Computed values

We ran DFT (r2SCAN) on a neutral Mo vacancy in Mo3Se4 (space group R-3) (Mo-rich) and found that its defect formation energy is 2.24 eV.
When a neutral V_Bi center in monoclinic CoBi₃ (space group P2₁/c, #14) (in the bismuth-rich limit, 4e position at fractional coordinates 0.17, 0.1, 0.13) is calculated with r2SCAN+rVV10, the defect formation energy is 0.71 eV.
When a neutral V_S center in monoclinic Cu₂CdGeSeS₃ (space group Cm, #8) (2a position, fractional coordinates 0.89, 0, 0.75, sulfur-rich environment) is calculated with DFT (r2SCAN), the defect formation energy is 2.06 eV.
We ran r2SCAN+rVV10 on a neutral V_Bi center in orthorhombic BiSbS₃ (space group Pnma, #62) (at the Bi-rich extreme) and found that its defect formation energy is 2.85 eV.
We ran DFT (r2SCAN) on a neutral V_Pt center in hexagonal LaPt₂B (space group P6₂22, #180) (at the Pt-rich extreme) and found that its defect formation energy is 2.41 eV.
We ran DFT (r2SCAN) on a neutral Si vacancy in CaZrSi2O7 (space group C2) (Si-rich) and found that its defect formation energy is 13.64 eV.
When a neutral V_B center in tetragonal LaNi₂B₂C (space group I4/mmm, #139) (at the B-rich extreme) is calculated with DFT (r2SCAN), the defect formation energy is 2.79 eV.
We ran DFT (r2SCAN) on a neutral Ta vacancy in Ti7TaC8 (space group Fm-3m) (Ta-rich) and found that its defect formation energy is 6.76 eV.